Calculated properties

hybrid DFT (HSE06) gives the CoCuSnBi (11$\bar{2}$0) surface [P3m1] (6.1 Å slab) (remark: doubtful: it includes the strain energy of another functional's geometry) a specific surface energy of 1.0 J m⁻². vdW-DF2 gives the (100) surface of Cu8P [I4/mmm] (3.8 Å film) (remark: doubtful: it includes the strain energy of another functional's geometry) a specific surface energy of 1.3 J m⁻². HSEsol predicts that the (100) surface of TiAg4 [I4/m] (9.6 Å film) (remark: doubtful: it includes the strain energy of another functional's geometry) has a specific surface energy of 1.8 J m⁻². SevenNet-l3i5 (machine-learned potential) gives the Ta$_5$Ru$_6$Pt (001) surface [Immm] (19.0 Å slab) a specific surface energy of 2.3 J m⁻². DFT (r2SCAN) gives the Sc$_2$Au$_2$Zn$_3$ (100) surface [C2/m] (8.8 Å slab) a specific surface energy of 1.4 J m⁻². DFT (r2SCAN) predicts that the (110) surface of ScCoPtGa [F-43m] (8.7 Å film) (remark: doubtful: it includes the strain energy of another functional's geometry) has a specific surface energy of 1.6 J m⁻². DFT (LDA) predicts that the CaMgF$_4$ (110) surface [C2/c] (9.6 Å slab) (remark: doubtful: it includes the strain energy of another functional's geometry) has a specific surface energy of 0.9 J m⁻². HSEsol predicts that the Nb$_3$W$_4$Mo (110) surface [P4mm] (4.5 Å slab) (remark: doubtful: it includes the strain energy of another functional's geometry) has a specific surface energy of 3.3 J m⁻².